Calculated properties

Task: estimate the rSCAN result for B2 rhodium aluminide in No. 221.
Answer: density of states N(E) averaged over approximately EF ± 0.2 eV 0.258 states/eV per atom and average electron speed at the Fermi level 5.986 10⁵ m/s

Q: What does LDA give for Pt2Al3 in P-3m1 (at 12 GPa)?
A: The density of states N(E) averaged over approximately EF ± 0.2 eV is 0.162 states/eV per atom.